- TaAlO4 (space group P-4m2, no. 115), at 4.5 gigapascals: rSCAN calculated lowest direct band-gap energy E_dir 3.546 eV
- W4S5Se3 (space group Cm), Cm order with 45% unlike pairs: GW (G₀W₀@PBE) calculated lowest direct band-gap energy E_dir 1.461 eV
- TiZrHfGeO8 (space group I-4, no. 82): TPSS calculated lowest direct band-gap energy E_dir 3.623 eV
- Hg2CdMgTe4 (space group Pmm2, no. 25), [001] axis strained uniaxially by -1.5%: HSE06@PBE calculated lowest direct band-gap energy E_dir 0.981 eV